{"compound": "Ni2 P2 Pr1", "space_group": "#139", "method": "r²SCAN", "average net Bader charge per Pr atom [e]": 1.58, "average net Bader charge per Ni atom [e]": 0.00, "average net Bader charge per P atom [e]": -0.79}
{"compound": "Bi2Mo3O12", "space_group": "P21/c", "method": "r²SCAN", "average net Bader charge per Bi atom [e]": 2.12, "average net Bader charge per Mo atom [e]": 2.77, "average net Bader charge per O atom [e]": -1.05}
{"compound": "C9H9Cl3", "space_group": "P-1", "method": "r2SCAN+rVV10", "average net Bader charge per C atom [e]": 0.04, "average net Bader charge per H atom [e]": 0.05, "average net Bader charge per Cl atom [e]": -0.25}
{"compound": "Y3AuO", "space_group": "Cmcm", "method": "r²SCAN", "average net Bader charge per Y atom [e]": 1.44, "average net Bader charge per Au atom [e]": -2.55, "average net Bader charge per O atom [e]": -1.57}
{"compound": "SrCa7Mg5", "space_group": "Imm2", "method": "r²SCAN", "average net Bader charge per Sr atom [e]": 1.16, "average net Bader charge per Ca atom [e]": 0.97, "average net Bader charge per Mg atom [e]": -1.59}
{"compound": "Ba1 Ca2 La1 Ni1", "space_group": "#123", "method": "r²SCAN", "average net Bader charge per Ba atom [e]": 0.51, "average net Bader charge per Ca atom [e]": 1.11, "average net Bader charge per La atom [e]": 0.11, "average net Bader charge per Ni atom [e]": -2.63}
{"compound": "Al2 Ca1 Cu4", "space_group": "#139", "method": "r²SCAN", "average net Bader charge per Ca atom [e]": 1.34, "average net Bader charge per Cu atom [e]": -0.82, "average net Bader charge per Al atom [e]": 0.97}
{"compound": "In1 Pt1 Zn1", "space_group": "#189", "method": "r²SCAN", "average net Bader charge per Pt atom [e]": -1.24, "average net Bader charge per Zn atom [e]": 0.46, "average net Bader charge per In atom [e]": 0.78}
{"compound": "Ru3 Sc1 Zr2", "space_group": "#164", "method": "r²SCAN", "average net Bader charge per Sc atom [e]": 1.53, "average net Bader charge per Zr atom [e]": 1.54, "average net Bader charge per Ru atom [e]": -1.54}
{"compound": "Al2 Au5 Pd5", "space_group": "#12", "method": "r²SCAN", "average net Bader charge per Pd atom [e]": -0.37, "average net Bader charge per Au atom [e]": -0.40, "average net Bader charge per Al atom [e]": 1.92}
{"compound": "CdI2-type PtO2", "method": "r2SCAN+rVV10", "average net Bader charge per Pt atom [e]": 1.59, "average net Bader charge per O atom [e]": -0.80}
{"compound": "Cu2 Sn1 Sr2", "space_group": "#15", "method": "r²SCAN", "average net Bader charge per Sr atom [e]": 1.30, "average net Bader charge per Cu atom [e]": -0.68, "average net Bader charge per Sn atom [e]": -1.23}
{"compound": "orthorhombic Zr2WO4(PO4)2", "method": "r²SCAN", "average net Bader charge per Zr atom [e]": 2.82, "average net Bader charge per W atom [e]": 3.02, "average net Bader charge per P atom [e]": 3.92, "average net Bader charge per O atom [e]": -1.37}
{"compound": "La4CoGa12", "space_group": "Im-3m", "method": "r²SCAN", "average net Bader charge per La atom [e]": 1.28, "average net Bader charge per Co atom [e]": -0.35, "average net Bader charge per Ga atom [e]": -0.40}
{"compound": "In2 Nb3 S6", "space_group": "#155", "method": "r2SCAN+rVV10", "average net Bader charge per In atom [e]": 0.67, "average net Bader charge per Nb atom [e]": 1.59, "average net Bader charge per S atom [e]": -1.02}
{"compound": "Y2ScTe2", "space_group": "P4/mbm", "method": "r2SCAN+rVV10", "average net Bader charge per Y atom [e]": 1.35, "average net Bader charge per Sc atom [e]": 0.77, "average net Bader charge per Te atom [e]": -1.73}
{"compound": "Ir5 La2 P2", "space_group": "#123", "method": "r²SCAN", "average net Bader charge per La atom [e]": 1.59, "average net Bader charge per Ir atom [e]": -0.58, "average net Bader charge per P atom [e]": -0.15}
{"compound": "cubic ScH3", "method": "r²SCAN", "average net Bader charge per Sc atom [e]": 1.74, "average net Bader charge per H atom [e]": -0.58}
{"compound": "tennantite (Cu12As4S13)", "method": "r²SCAN", "average net Bader charge per Cu atom [e]": 0.55, "average net Bader charge per As atom [e]": 0.77, "average net Bader charge per S atom [e]": -0.74}
{"compound": "Cu2 In1 La3", "space_group": "#123", "method": "r²SCAN", "average net Bader charge per La atom [e]": 1.18, "average net Bader charge per Cu atom [e]": -1.21, "average net Bader charge per In atom [e]": -1.11}
{"compound": "Ge4 La5", "space_group": "#62", "method": "r²SCAN", "average net Bader charge per La atom [e]": 1.37, "average net Bader charge per Ge atom [e]": -1.72}
{"compound": "Ce1 Ni1 Sb2", "space_group": "#11", "method": "r²SCAN", "average net Bader charge per Ce atom [e]": 1.49, "average net Bader charge per Ni atom [e]": -0.35, "average net Bader charge per Sb atom [e]": -0.57}
{"compound": "Gd2Ag", "space_group": "I4/mmm", "method": "r²SCAN", "average net Bader charge per Gd atom [e]": 0.78, "average net Bader charge per Ag atom [e]": -1.53}
{"compound": "Ba2EuNpO6", "space_group": "P-1", "method": "r2SCAN+U", "average net Bader charge per Ba atom [e]": 1.57, "average net Bader charge per Eu atom [e]": 1.87, "average net Bader charge per Np atom [e]": 2.70, "average net Bader charge per O atom [e]": -1.29}
{"compound": "Ga2 Mg1 Pd1", "space_group": "#63", "method": "r²SCAN", "average net Bader charge per Mg atom [e]": 1.60, "average net Bader charge per Pd atom [e]": -1.48, "average net Bader charge per Ga atom [e]": -0.06}
{"compound": "Ru2 Si2 Zn1", "space_group": "#127", "method": "r²SCAN", "average net Bader charge per Ru atom [e]": -0.86, "average net Bader charge per Zn atom [e]": 0.44, "average net Bader charge per Si atom [e]": 0.64}
{"compound": "Br1 In1 Sb2 Se4", "space_group": "#12", "method": "r2SCAN+rVV10", "average net Bader charge per In atom [e]": 1.29, "average net Bader charge per Sb atom [e]": 1.03, "average net Bader charge per Se atom [e]": -0.68, "average net Bader charge per Br atom [e]": -0.61}
{"compound": "C15H16N2OS", "space_group": "#4", "method": "r2SCAN+rVV10", "average net Bader charge per C atom [e]": 0.18, "average net Bader charge per H atom [e]": 0.06, "average net Bader charge per O atom [e]": -1.23, "average net Bader charge per N atom [e]": -1.22, "average net Bader charge per S atom [e]": 0.03}
{"compound": "alpha-CsReO4", "method": "r²SCAN", "average net Bader charge per Cs atom [e]": 0.93, "average net Bader charge per Re atom [e]": 2.90, "average net Bader charge per O atom [e]": -0.96}
{"compound": "BaNiSn3", "space_group": "I4mm", "method": "r²SCAN", "average net Bader charge per Ba atom [e]": 1.21, "average net Bader charge per Ni atom [e]": -0.51, "average net Bader charge per Sn atom [e]": -0.23}
{"compound": "Br3 Cl1 Os1", "space_group": "#9", "method": "r2SCAN+rVV10", "average net Bader charge per Os atom [e]": 1.16, "average net Bader charge per Br atom [e]": -0.27, "average net Bader charge per Cl atom [e]": -0.36}
{"compound": "Hf3Co8In", "space_group": "P3m1", "method": "r²SCAN", "average net Bader charge per Hf atom [e]": 1.47, "average net Bader charge per Co atom [e]": -0.56, "average net Bader charge per In atom [e]": 0.09}